Within r2SCAN meta-GGA, MgPd3Sn2 in C2/m is found to have an average volume per atom of 18.8 Å3/atom.